| crystal | symmetry | method | result | experimental value |
|---|---|---|---|---|
| rhombohedral Cs₂PuTa₃O₁₂ | R-3m, No. 166 | HSE06 | theoretical least direct gap 2.49 eV | - |
| tetragonal Nb₈PdGe₂Sb₄ | I-42m, No. 121 | r2SCAN | states at Fermi level with spin-orbit coupling 0.52 per eV per atom | - |
| trigonal Ba₃Pb₂ThO₉ | P-3m1, No. 164 | r2SCAN | electron effective mass 0.30 electron masses | - |
| orthorhombic Ba₃Ag₃In₈ | Immm, No. 71 | r2SCAN | states at the Fermi level 0.39 per eV per atom | - |
| tetragonal LaCuTa₂O₇Cl | P4/mmm, No. 123 | r²SCAN+U | formation energy -2.87 eV per atom | - |
| monoclinic NaMg₃(HPO₄)₂(PO₄) | C2/c, No. 15 | r2SCAN | bulk modulus 106 GPa | - |
| La2Ni3Ga | P63/mmc | r2SCAN | site moments (La) -0.03 μB | - |
| trigonal ZrTi₃C₂S₂ | P3m1, No. 156 | r2SCAN | plasma frequency 2.70 eV; rms Fermi velocity 4.33 ×10⁵ m/s; resistivity times mean free path 32.0 ×10⁻¹⁶ Ω m²; lowest plasma frequency 2.17 eV; highest plasma frequency 2.93 eV; resistivity times mean free path along best axis 27.3 ×10⁻¹⁶ Ω m² | - |
| hexagonal RbSnIO₆ | P6₃22, No. 182 | r²SCAN shifted to the HSE06 gap | refractive index at 589 nm (across c) 1.75; refractive index at 589 nm (along c) 1.70 | - |
| orthorhombic Cs₂Te₅ | Cmcm, No. 63 | r²SCAN+rVV10 | hole mass (along a) 0.27 m_e; hole mass (along c) 0.62 m_e; hole mass (along b) 0.95 m_e | - |
| monoclinic Rb₃Ce₂MgS₆ | C2/m, No. 12 | r²SCAN+rVV10 | magnetic moment 0.08 μB per atom | - |
| trigonal Mn₂RhO₆ | P-31m, No. 162 | r²SCAN+U+rVV10 | mean Bader basin volume (Mn) 6.9 Å³; mean Bader basin volume (Rh) 11.2 Å³; mean Bader basin volume (O) 11.9 Å³ | - |
| rhombohedral Ni₃Ge₂ | R-3m, No. 166 | r2SCAN | bulk modulus 163 GPa | - |
| orthorhombic LuPd₂Ge | Pnma, No. 62 | r2SCAN | permittivity at 633 nm (ε1) 3.6; permittivity at 633 nm (ε2) 23 | - |
| tetragonal Y₂PdGa₇ | P4mm, No. 99 | r2SCAN | resistivity times mean free path along worst axis 63.6 ×10⁻¹⁶ Ω m² | - |
| alpha-lithium uranyl phosphate | P-1, No. 2 | r²SCAN shifted to the HSE06 gap | refractive index at 589 nm (at 37° from a) 1.76; refractive index at 589 nm (at 33° from b) 1.81; refractive index at 589 nm (at 51° from c) 1.84 | - |
| La6CuAu | I4/mmm | r2SCAN | volume 31.9 Å³ per atom | - |
| La8CoMn7O24 | Pm-3m | r²SCAN+U | states at the Fermi level 0.077 per eV per atom | - |
| LaHfNi10 | Pmmm | r2SCAN | field gradient Vzz (La) 7.57 ×10²¹ V/m²; field gradient's asymmetry (La) 0.40; quadrupole coupling size (La) 37.7 MHz; highest NQR line (La) 7.94 MHz; field gradient Vzz (Hf) 24.6 ×10²¹ V/m²; field gradient's asymmetry (Hf) 0.17 | - |
| monoclinic PdZn | C2/m, No. 12 | r2SCAN | formation energy -0.53 eV per atom | - |
| monoclinic Ni₂Rh₂Ir₅ | C2/m, No. 12 | r2SCAN | states at Fermi level with spin-orbit coupling 1.08 per eV per atom; cohesive energy with spin-orbit coupling 5.72 eV/atom | - |
| orthorhombic BaAlBi₂ | Cmcm, No. 63 | r²SCAN+rVV10 | plasma frequency 4.14 eV; rms Fermi velocity 8.67 ×10⁵ m/s; resistivity times mean free path 26.9 ×10⁻¹⁶ Ω m²; lowest plasma frequency 1.51 eV; highest plasma frequency 5.70 eV; resistivity times mean free path along best axis 15.0 ×10⁻¹⁶ Ω m² | - |
| cubic YScPdAg | F-43m, No. 216 | r2SCAN | permittivity at 633 nm (ε1) -4.8; permittivity at 633 nm (ε2) 8.6 | - |
| monoclinic tellurium dioxide | C2/c, No. 15 | HSE06 | theoretical band gap 3.77 eV | TeO2 (P41212): optical gap = 3.5 eV |